bixbyite In2O3 in Ia-3, Ru on In's site, charge +1, spin 1, on the In site with 6 O at a mean 2.18 Å, about Ci symmetry, nucleus: In with 6 O at 2.12 to 2.22 Å, 3.83 Å from the atom with the most spin, mean of 2 alike | DD-PBE0 on HSE06 geometries | CQ(¹¹⁵In): -120 MHz | Voronoi spin population of the atom: 0.001 electrons